DFT results

Compound & Space group & Method & Result \\
\hline
Tl3PaU3S8 & No. 166 & r2SCAN+rVV10 shifted to the HSE06 gap & calculated onset above band gap 0.20 eV; onset of direct absorption at 10 per μm 0.94 eV; direct absorption at 589 nm 15 per μm; efficiency of an ideal solar cell 0.5 μm thick by direct absorption 17.5 % \\
ZrTiMo & No. 74 & r2SCAN & shear modulus 36.5 GPa; Young's modulus 101 GPa; Poisson ratio 0.38; density 7.04 g/cm³; hydrostatic bulk modulus 145 GPa; universal anisotropy index 1.2 \\